DFT results

Q: What does rVV10 give for monoclinic NbWS<sub>2</sub>TeSe in Pm (remark: doubtful: the cell and its end members may not have kept one structure)?
A: The energy of mixing from WNbS2Se2 and WNbS2Te2 in the R3m structure is -4.312 meV/atom.

Q: What does HSE06 give for monoclinic ordered WNbS<sub>2</sub>Te<sub>0.5</sub>Se<sub>1.5</sub> in Pm (remark: doubtful: it includes the strain energy of another functional's geometry)?
A: The energy of mixing from WNbS2Se2 and WNbS2Te2 in the R3m structure is -3.232 meV/atom.